Calculated properties

Compound & Symmetry & Case & Theory & Remark & Substitution energy E_sub [eV] \\
\hline
Rb₂ZrBr₆ & I4/m & Cs-on-Rb substitution (Cs_Rb), 1 in 8 & PET-OMat-S (machine-learned potential) & - & -0.20 \\
Hf₃ZrC₃N & Cm & O-on-N substitution (O_N) (next to 3 Hf and 3 Zr), 1 in 6 & PBEsol & doubtful: it relaxed to a cell whose proportions differ from the given one's by over 8% & -1.67 \\
cadmium monosulfide (CdS) & Pmmn & Cl-on-S substitution (Cl_S) (site 1 of 2), 1 in 12 & HSE06 & doubtful: it includes the strain energy of another functional's geometry & 1.07 \\
Ta₂W₃S₅Se₅ & Cm & Te-on-Se substitution (Te_Se) (site 1 of 5), 1 in 15 & r2SCAN+D3(BJ) & - & 0.90 \\
wurtzite-stannite MgCu₂SiS₄ & - & Ag-on-Cu substitution (Ag_Cu), 1 in 8 & PET-OMAD-S (machine-learned potential) & - & 0.44 \\
Cu₄Ga₃AlSe₈ & P1 & As-on-Se substitution (As_Se) (site 4 of 8), 1 in 16 & HSE06 & doubtful: it includes the strain energy of another functional's geometry & 1.79 \\
Ga₆Al₂N₃As₅ & P1 & P-on-N substitution (P_N) (site 2 of 3), 1 in 6 & PBEsol & - & 0.25 \\
Ca₃Ag₂Zn & P4/mmm & Zr-on-Ca substitution (Zr_Ca) (next to 4 Ag and 4 Zn), 1 in 12 & r2SCAN & - & 0.28 \\
BaSbAs & P21/m & La substituting for Ba, 1 in 8 & r2SCAN+SOC & doubtful: it includes the strain energy of another functional's geometry & -0.38 \\
C15 TaV2 & Fd-3m & Cd substituting for V, 1 in 16 & MACE-MPA-0 (machine-learned potential) & - & 1.90 \\
Y₂ScAs₂ & P4/mbm & P-on-As substitution (P_As), 1 in 12 & SevenNet-0 (machine-learned potential) & - & -0.22 \\
Sc₄C₃ & I-43d & Ti-on-Sc substitution (Ti_Sc), 1 in 32 & MACE-MPA-0 (machine-learned potential) & - & -0.30 \\